First-principles data

According to r2SCAN+rVV10, a neutral nitrogen monovacancy (V$_{N}$) in AlN (aluminum nitride) (space group F$\bar{4}$3m, cubic) (calculated in a cell of 54 atoms) has a net spin moment of the cell of 1 μB and a largest spin moment on one atom of 0.016 μB.

According to GGA-PBEsol, zinc substituting for manganese (Zn$_{Mn}$) in gamma-HMnO$_{2}$ (space group P2$_{1}$/c, monoclinic) (x_Zn = 25%) (remark: not the ground state; doubtful: the moment doesn't fit the electron count, so bands are partly filled on this k-mesh) has a net spin moment of the cell of 9.678 μB and a largest spin moment on one atom of 3.654 μB.

At the rSCAN level, aluminum substituting for carbon (Al$_{C}$) in bütschliite K$_{2}$CaC$_{2}$O$_{6}$ (x_Al = 12.5%) (remark: doubtful: the moment doesn't fit the electron count, so bands are partly filled on this k-mesh) shows a net spin moment of the cell of 0.877 μB and a largest spin moment on one atom of 0.148 μB.

According to rSCAN, Hg substituting for In (site 1 of 2) in In2Ga2Se3Te (space group P3m1) (1 in 8) (remark: doubtful: the moment doesn't fit the electron count, so bands are partly filled on this k-mesh) has a net spin moment of the cell of 0.555 μB and a largest spin moment on one atom of 0.022 μB.

At the PBE+U level, cobalt substituting for chromium (Co$_{Cr}$) in a sheet of Cr$_{2}$F$_{3}$Cl$_{3}$ (x_Co = 12.5%) shows a net spin moment of the cell of 25 μB and a largest spin moment on one atom of 3.040 μB.

At the GGA-PBEsol level, tin substituting for gallium (Sn$_{Ga}$) (site 4 of 4) in ordered Ga$_{0.8}$Al$_{0.2}$P (space group R3m, rhombohedral) (x_Sn = 25%) (remark: doubtful) shows a net spin moment of the cell of 0.379 μB and a largest spin moment on one atom of 0.058 μB.

According to GGA-PBEsol, selenium substituting for chlorine (Se$_{Cl}$) in LiInAsCl (space group R3m, rhombohedral) (1 out of 7) (remark: doubtful) has a net spin moment of the cell of 0.003 μB and a largest spin moment on one atom of 0.000 μB.

At the WC level, Au substituting for Mg in MgZn2O3 (space group P3m1) (under +0.75% of biaxial strain in the (0001) plane ({111} on the underlying cubic axes), 1 in 4) shows a net spin moment of the cell of 1 μB and a largest spin moment on one atom of 0.363 μB.

According to LDA, neutral indium on the antimony site (In$_{Sb}$) in InSb (indium(III) antimonide) (space group P3m1, trigonal) (calculated in a cell of 36 atoms) (remark: doubtful) has a net spin moment of the cell of 0.002 μB.

At the r²SCAN level, nitrogen substituting for oxygen (N$_{O}$) in α-boron suboxide (x_N = 12.5%) shows a net spin moment of the cell of 0.999 μB and a largest spin moment on one atom of 0.413 μB.

At the AM05 level, germanium substituting for nitrogen (Ge$_{N}$) (next to 3 Al and 1 In) in ordered Sc$_{0.25}$In$_{0.25}$Al$_{0.5}$N (space group Pm, monoclinic) (1 out of 16) shows a net spin moment of the cell of 0.999 μB and a largest spin moment on one atom of 0.257 μB.

At the LDA level, a neutral iodine monovacancy (V$_{I}$) in LaOI (lanthanum oxyiodide) (space group P4/nmm, tetragonal) (calculated in a cell of 24 atoms) shows a net spin moment of the cell of 0.982 μB and a largest spin moment on one atom of 0.220 μB.

At the GGA-PBE level, a neutral silicon monovacancy (V$_{Si}$) (site 2 of 2) in ordered Ge$_{0.25}$Si$_{0.75}$O$_{2}$ (space group C2, monoclinic) (calculated in a cell of 24 atoms) shows a net spin moment of the cell of 3.998 μB and a largest spin moment on one atom of 0.788 μB.

At the GGA-PBEsol level, neutral sulfur on the carbon site (S$_{C}$) in Al$_{2}$CS (space group R3m, rhombohedral) (calculated in a cell of 28 atoms) shows a net spin moment of the cell of 0.050 μB and a largest spin moment on one atom of 0.001 μB.

According to GGA-PBE, germanium substituting for boron (Ge$_{B}$) in CsBe$_{2}$BO$_{3}$F$_{2}$ (space group R32, rhombohedral) (1 out of 4) has a net spin moment of the cell of 1 μB.

At the GGA-PBE level, a neutral niobium monovacancy (V$_{Nb}$) in ordered LiTa$_{0.5}$Nb$_{0.5}$O$_{3}$ (space group R3, rhombohedral) (calculated in a cell of 40 atoms) shows a net spin moment of the cell of 5 μB and a largest spin moment on one atom of 0.943 μB.

According to r²SCAN, a neutral arsenic monovacancy (V$_{As}$) (site 2 of 6) in ordered Ga$_{0.5}$Al$_{0.5}$As (space group P3m1, trigonal) (calculated in a cell of 36 atoms) (remark: doubtful) has a net spin moment of the cell of 1 μB and a largest spin moment on one atom of 0.081 μB.

At the HSE level, indium substituting for magnesium (In$_{Mg}$) in SrMg$_{2}$As$_{2}$ (space group P$\bar{3}$m1, trigonal) (8.33% In-doped, at a (0001) biaxial strain of -3% (ordered structure's axes)) (remark: doubtful: the k-mesh, or the interpolation on it, may be too coarse) shows a net spin moment of the cell of 1 μB and a largest spin moment on one atom of 0.087 μB.

At the GGA-PBEsol level, gallium substituting for silicon (Ga$_{Si}$) in alpha-cristobalite silicon dioxide (space group P4$_{1}$2$_{1}$2, tetragonal) (1 out of 8) shows a net spin moment of the cell of 1 μB and a largest spin moment on one atom of 0.171 μB.

According to r²SCAN, a neutral indium monovacancy (V$_{In}$) in InGa$_{2}$N$_{3}$ (space group P6$_{3}$mc, hexagonal) (calculated in a cell of 36 atoms) has a net spin moment of the cell of 3 μB and a largest spin moment on one atom of 0.529 μB.

At the HSE level, antimony substituting for tellurium (Sb$_{Te}$) in a sheet of GaTe (gallium(II) telluride) (1 out of 18) (remark: doubtful) shows a net spin moment of the cell of 1 μB.

According to GGA-PBEsol, sulfur substituting for nitrogen (S$_{N}$) (site 3 of 4) in alpha-silicon nitride (1 out of 16) has a net spin moment of the cell of 1 μB and a largest spin moment on one atom of 0.170 μB.

According to GGA-PBE, iron substituting for gallium (Fe$_{Ga}$) (site 2 of 2) in ordered Ga$_{0.6}$Al$_{0.4}$P$_{0.4}$As$_{0.6}$ (space group Imm2, orthorhombic) (x_Fe = 6.67%) (remark: doubtful: the moment doesn't fit the electron count, so bands are partly filled on this k-mesh) has a net spin moment of the cell of 4.5 μB and a largest spin moment on one atom of 3.196 μB.

At the LDA level, a neutral tungsten monovacancy (V$_{W}$) in 2H-tungsten disulphide (+2.4% biaxial strain in the (0001) plane, 24-atom supercell) (remark: doubtful) shows a net spin moment of the cell of 0.009 μB.

According to GGA-PBEsol, carbon substituting for nitrogen (C$_{N}$) (site 5 of 6) in ordered Sc$_{0.5}$In$_{0.5}$N (space group Pmm2, orthorhombic) (x_C = 16.7%) (remark: doubtful) has a net spin moment of the cell of 0.158 μB and a largest spin moment on one atom of 0.036 μB.

According to r²SCAN, a neutral Pt-on-Hf antisite in Hf2PtNiGe2 (space group P-4m2) (24-atom cell) has a net spin moment of the cell of 0.001 μB and a largest spin moment on one atom of 0.000 μB.

According to HSE, antimony substituting for silicon (Sb$_{Si}$) (site 2 of 3) in a sheet of Si$_{3}$H (1 out of 24) (remark: doubtful) has a net spin moment of the cell of 0.500 μB and a largest spin moment on one atom of 0.010 μB.

According to GGA-PBE, a neutral zinc monovacancy (V$_{Zn}$) (site 4 of 7) in ordered Mg$_{0.125}$Zn$_{0.875}$O (space group P3m1, trigonal) (calculated in a cell of 48 atoms) (remark: doubtful: the moment doesn't fit the electron count, so bands are partly filled on this k-mesh) has a net spin moment of the cell of 1.601 μB and a largest spin moment on one atom of 0.309 μB.

According to PBE+D3(BJ), phosphorus substituting for selenium (P$_{Se}$) in a sheet of ordered AlSe$_{0.5}$S$_{0.5}$ (1 out of 9) (remark: doubtful) has a net spin moment of the cell of 1 μB.

At the GGA-PBEsol level, nitrogen substituting for oxygen (N$_{O}$) (site 3 of 5) in NbVO$_{5}$ (space group Cc, monoclinic) (x_N = 3.33%) shows a net spin moment of the cell of 1 μB and a largest spin moment on one atom of 0.489 μB.

At the GGA-PBE level, arsenic substituting for selenium (As$_{Se}$) in rock-salt strontium selenide (space group Fm$\bar{3}$m, cubic) (1 out of 16) shows a net spin moment of the cell of 0.998 μB and a largest spin moment on one atom of 0.277 μB.

At the vdW-DF-cx level, iron substituting for gallium (Fe$_{Ga}$) (next to 2 As and 2 Sb) in Ga$_{3}$As$_{2}$Sb (space group Imm2, orthorhombic) (x_Fe = 6.67%) (remark: doubtful: the moment doesn't fit the electron count, so bands are partly filled on this k-mesh) shows a net spin moment of the cell of 3.196 μB and a largest spin moment on one atom of 2.799 μB.